First-principles data

a shorted capacitor of tetragonal (P4mm) KNbO3 (001) between Ag(001) electrodes (17 cation planes thick, ending in NbO2, fcc Ag strained to fit the film, abrupt single-domain model, polarity named as it started, at the interface that the polarization points away from) was studied in r2SCAN+rVV10 (remark: not checked against measurements; the film lost most of its polarization as it relaxed), where its vertical distance between the outermost film cations and the electrode's surface plane equals 2.72 Å, its corrugation of the electrode plane nearest the film equals 0.00 Å, its areal charge density σ of the nearer electrode half from Bader analysis equals 0.64 e/nm², its average Bader charge of the film's outermost O atoms equals -1.22 e and its max. height of film O above the film's terminating cation layer equals 0.24 Å. Bis(ethylcyclopentadienyl)ruthenium adsorbed on a full inhibitor layer of butanal (bound by butanal → C4H7O* + ½ H2; 4.0 per nm²) on clean W(110) surface (1.48 nm² cell) was studied in transition-state theory on optB88-vdW//r2SCAN+rVV10 (remark: not checked against measurements; with estimated vibrations), where its E$_a$(molecular desorption, 250 °C) in the Arrhenius rate law equals 0.77 eV, its log10 k$_{des}$ (k$_{des}$ in s⁻¹) for desorption of the intact molecule at 150 °C equals 9.1, its log10 k$_{des}$ (k$_{des}$ in s⁻¹) for desorption of the intact molecule at 250 °C equals 10.8 and its log10 k$_{des}$ (k$_{des}$ in s⁻¹) for desorption of the intact molecule at 350 °C equals 12.0. Within HSE06 (partly with r2SCAN force constants) + T-matrix and Boltzmann transport, $\mathrm{Li_{i}}$ in 3C-silicon carbide (charge +1, no free-carrier scattering, 1e20 defects/cm³) (remark: the same calculation in r2SCAN missed its lab check on dopants that give free carriers; the defect's scattering is probably a little low; may not be converged in the phonon mesh) is found to have a thermal conductivity (lattice part, 200 K) of 711 W/m·K, a thermal conductivity (lattice part, 400 K) of 295 W/m·K and a thermal conductivity (lattice part, 600 K) of 190 W/m·K. Vacancies created by randomly removing Al atoms in Ni$_2$Al$_3$ [#164] (12.0 per 100 lattice sites, or 20% of the Al sites, atoms at rest, averaged over directions) was studied in LDA + Kubo-Greenwood on PBEsol geometries (remark: not checked against measurements; the lattice partly rebuilt itself on relaxing; a cell changed shape, which a film might not allow), where its ρ$_0$ equals 63.5 μΩ-cm and its ρ$_{res}$/c (c = defect concentration) equals 5.3 μΩ cm per % of sites. The band of the symmetric N-H stretch of NH2 bonded to Al (one mode per cell) at the reacting site after the step N-H* + Hf(NEtMe)4 → N-Hf(NEtMe)3* + HNEtMe on AlN(10-10) with 1 ML NH$_2$ atop surface Al and 1 ML H atop surface N (one per site) (0.9 nm² cell) was studied in DFT (PBEsol) (remark: not checked against measurements; the product may have lower forms), where its infrared intensity I$_⊥$ (per cell, field perpendicular to the surface plane) equals 7.0 km/mol. An O atom (bonded to 4 Ga; 2.21 Å from the defect) at an O vacancy holding two H (charge 0; as two H on metals; the missing O was bonded to 3 Ga; nearest metals Ga at 1.7 Å, Ga at 1.9 Å, Ga at 2.1 Å, Ga at 2.9 Å and Ga at 3.2 Å) in a-Ga$_2$O$_3$ was studied in LAK on r2SCAN geometries (remark: such values missed their lab check; a learned potential made the glass), where its ¹⁷O quadrupole coupling constant (C_Q) equals 3.57 MHz. The reaction O-SiH2(NHtBu)* → O-SiH2(NH2)* + Me2C=CH2 (alkene elimination; following O-H* + SiH2(NHtBu)2 → O-SiH2(NHtBu)* + tBuNH2; the grafted Si is bonded to one O of the surface) on α-cristobalite SiO2(101) with 4.9 single silanols per nm² (1.63 nm² cell) was studied in r2SCAN+rVV10 (remark: not checked against measurements), where its reaction energy ΔE$_r$ to the isolated products equals 0.92 eV, its reaction energy to the adsorbed products, before desorption equals 0.63 eV and its energy needed to release the adsorbed product into the gas phase equals 0.29 eV. Within LAK, BaGaGe [P63/mmc] (r2SCAN structure) is found to have an areal ballistic conductance for transport normal to the (0001) plane of 0.271 ×10¹⁵ S/m², an areal ballistic conductance for transport normal to the (10-10) plane of 0.291 ×10¹⁵ S/m², an areal ballistic conductance for transport normal to the (11-20) plane of 0.289 ×10¹⁵ S/m² and an areal ballistic conductance for transport normal to the (10-11) plane of 0.291 ×10¹⁵ S/m². An O atom (of a hydroxyl; neighbours Ga at 1.86 Å (which has 4 O), In at 2.31 Å (6 O), Zn at 2.39 Å (5 O); H at 0.973 Å; 0.97 Å from the defect) at interstitial H (charge +1; as a hydroxyl; nearest metals Ga at 2.4 Å, In at 2.5 Å, Zn at 2.8 Å, Ga at 2.9 Å and In at 3.4 Å) in a-InGaZnO (In:Ga:Zn = 2:2:1) was studied in LAK ΔSCF on r2SCAN geometries (remark: a learned potential made the glass; without the cell's charged background, about 0.2 eV higher per unit of positive charge), where its O 1s binding energy relative to the average for oxygen in the defect-free film equals 1.98 eV. Within rev-vdW-DF2, the elementary step SiH$_3$SiH$_2$SiH$_2$* → SiH$_3$SiH$_2$* + SiH$_2$* on Si-terminated RhSi(011) in the MnP structure (b < a < c setting) (remark: this method missed its lab check; the saddle has no imaginary mode on a rigid slab) is found to have an activation barrier relative to the adsorbed reactant of 0.55 eV. splitting of chemisorbed Si$_2$Cl$_6$ into adsorbed SiCl$_2$SiCl$_3$ and a chlorine adatom on Si-terminated MoSi$_2$(112) with the tetragonal structure was studied in harmonic transition-state theory on RPBE//rev-vdW-DF2 (remark: the saddle is mainly another motion than the bond's breaking; the reactant is unbound in this method, so this means little), where its log10 of the rate constant of the forward reaction in s⁻¹ at 200 °C equals 3.8, its log10 of the rate constant of the forward reaction in s⁻¹ at 300 °C equals 5.2 and its log10 of the rate constant of the forward reaction in s⁻¹ at 400 °C equals 6.3. Within rev-vdW-DF2//r2SCAN+rVV10, the reaction Hf(NMe2)4 → Hf(NMe2)3* + NMe2* (Hf(NMe2)4 = tetrakis(dimethylamido)hafnium) at a full inhibitor layer of diethyl sulfide (bound by Et2S → C4H9S* + ½ H2; 2.7 per nm²), less one molecule per cell, on clean Cu(111) surface (1.48 nm² cell) (remark: not checked against measurements; the inhibitors move aside, over an unknown barrier) is found to have a ΔE$_r$ for forming the adsorbed products from the non-interacting reactants of 0.24 eV.